Simulation summary

zinc-blende indium phosphide (#216), As substitutional on P (AsP), zero net charge | HSE06 (partly with r²SCAN force constants) + T-matrix and Boltzmann transport (remark: the same calculation in r2SCAN missed its lab check) | defect density threshold for 10% suppression of κph at T = 300 K 1.6e+19 cm⁻³ | defect density threshold for 50% suppression of κph at T = 300 K 3.1e+20 cm⁻³
3C-silicon carbide (#216), interstitial Fe (Fe_i), defects of charge +2, ignoring scattering from mobile carriers | r²SCAN + T-matrix and Boltzmann transport (remark: this method missed its lab check on dopants that give free carriers; the defect's scattering is probably a little low; may not be converged in the phonon mesh) | defect density threshold for 10% suppression of κph at T = 300 K 6.8e+18 cm⁻³ | defect density threshold for 50% suppression of κph at T = 300 K 1e+20 cm⁻³
MgO (Fm-3m), K on Mg's site, charge -1, no free-carrier scattering | r²SCAN + T-matrix and Boltzmann transport (remark: this method missed its lab check on dopants that give free carriers; the defect's scattering is probably a little low) | defect density threshold for 10% suppression of κph at T = 300 K 3.4e+19 cm⁻³ | defect density threshold for 50% suppression of κph at T = 300 K 6.6e+20 cm⁻³
beta-silicon nitride, Mg substitutional on Si (MgSi), q = -2, without phonon-carrier scattering, orientational average | HSE06 (partly with r²SCAN force constants) + T-matrix and Boltzmann transport (remark: the same calculation in r2SCAN missed its lab check on dopants that give free carriers; the defect's scattering is probably a little low; this method makes the pure crystal's conductivity far too high; a defect's relative effect may be much too large) | defect density threshold for 10% suppression of κph at T = 300 K 7.2e+18 cm⁻³ | defect density threshold for 50% suppression of κph at T = 300 K 1.1e+20 cm⁻³
zinc-blende aluminum phosphide, interstitial H (H_i), defects of charge +1, ignoring scattering from mobile carriers | HSE06 (partly with r²SCAN force constants) + T-matrix and Boltzmann transport (remark: the same calculation in r2SCAN missed its lab check on dopants that give free carriers; the defect's scattering is probably a little low; rough, as an atom is too loosely held to be harmonic) | defect density threshold for 10% suppression of κph at T = 300 K 2.9e+18 cm⁻³ | defect density threshold for 50% suppression of κph at T = 300 K 6e+19 cm⁻³
zinc-blende boron nitride, C substitutional on B (CB), defects of charge +1, ignoring scattering from mobile carriers | PBEsol (partly with r²SCAN force constants) + T-matrix and Boltzmann transport (remark: the same calculation in r2SCAN missed its lab check on dopants that give free carriers; the defect's scattering is probably a little low) | defect density threshold for 10% suppression of κph at T = 300 K 1.9e+20 cm⁻³
cubic carbon (C) (#227), substitutional W atom (WC), net charge: +1, unpaired electrons: 1, free-carrier scattering omitted | r²SCAN + T-matrix and Boltzmann transport (remark: this method missed its lab check on dopants that give free carriers; leaves out scattering by the defect's spin or reorientation; rough, as its electronic state depends on the k-points; the force constants are rough) | defect density threshold for 10% suppression of κph at T = 300 K 7.1e+17 cm⁻³ | defect density threshold for 50% suppression of κph at T = 300 K 1e+19 cm⁻³
rhombohedral indium gallium zinc oxide (ZnInGaO4) (#160), Li substitutional on Zn (LiZn), ordered structure, charge state -1, phonon-carrier scattering neglected, directionally averaged | r²SCAN + T-matrix and Boltzmann transport (remark: this method missed its lab check on dopants that give free carriers; the defect's scattering is probably a little low; the real, disordered material conducts heat much less well) | defect density threshold for 10% suppression of κph at T = 300 K 1e+20 cm⁻³
diamond cubic silicon, interstitial Cu (Cu_i), defects of charge +1, ignoring scattering from mobile carriers | PBEsol (partly with r²SCAN force constants) + T-matrix and Boltzmann transport (remark: the same calculation in r2SCAN missed its lab check on dopants that give free carriers) | defect density threshold for 10% suppression of κph at T = 300 K 3.5e+18 cm⁻³ | defect density threshold for 50% suppression of κph at T = 300 K 1e+20 cm⁻³
bixbyite indium oxide (#206), Si substitutional on In (SiIn), In site with S6 symmetry, charge state +1, free-carrier scattering neglected | PBEsol (partly with r²SCAN force constants) + T-matrix and Boltzmann transport (remark: the same calculation in r2SCAN missed its lab check on dopants that give free carriers; the defect's scattering is probably a little low) | defect density threshold for 10% suppression of κph at T = 300 K 1.3e+20 cm⁻³
rutile tin dioxide, Ca substitutional on Sn (CaSn), q = -2, without phonon-carrier scattering, orientational average | PBEsol (partly with r²SCAN force constants) + T-matrix and Boltzmann transport (remark: the same calculation in r2SCAN missed its lab check on dopants that give free carriers; the defect's scattering is probably a little low) | defect density threshold for 10% suppression of κph at T = 300 K 4.2e+19 cm⁻³ | defect density threshold for 50% suppression of κph at T = 300 K 6.4e+20 cm⁻³
c-boron phosphide, Co substitutional on B (CoB), net charge: +1, unpaired electrons: 1, free-carrier scattering omitted | r²SCAN + T-matrix and Boltzmann transport (remark: this method missed its lab check on dopants that give free carriers; leaves out scattering by the defect's spin or reorientation; rough, as its spin state depends on the k-points) | defect density threshold for 10% suppression of κph at T = 300 K 6.2e+17 cm⁻³ | defect density threshold for 50% suppression of κph at T = 300 K 1.3e+19 cm⁻³
zinc-blende GeSi (F-43m), Zn on Si's site, ordered model, charge -2, no free-carrier scattering | PBEsol (partly with r²SCAN force constants) + T-matrix and Boltzmann transport (remark: the same calculation in r2SCAN missed its lab check on dopants that give free carriers; the real, disordered material conducts heat much less well) | defect density threshold for 10% suppression of κph at T = 300 K 4.1e+18 cm⁻³ | defect density threshold for 50% suppression of κph at T = 300 K 8.8e+19 cm⁻³
monoclinic hafnium oxide, F substitutional on O (FO), O site with CN = 3, q = +1, excl. free-carrier scattering, direction-averaged | r²SCAN + T-matrix and Boltzmann transport (remark: this method missed its lab check on dopants that give free carriers; the defect's scattering is probably a little low; the host's anharmonic force constants fit less well than usual) | defect density threshold for 10% suppression of κph at T = 300 K 2.9e+20 cm⁻³
rutile germanium dioxide (#136), Sn substitutional on Ge (SnGe), charge state 0, orientational average | r²SCAN + T-matrix and Boltzmann transport (remark: this method missed its lab check) | defect density threshold for 10% suppression of κph at T = 300 K 6.6e+19 cm⁻³
zinc-blende GaAs (F-43m), P on As's site, neutral | PBEsol (partly with r²SCAN force constants) + T-matrix and Boltzmann transport (remark: the same calculation in r2SCAN missed its lab check) | defect density threshold for 10% suppression of κph at T = 300 K 9.6e+19 cm⁻³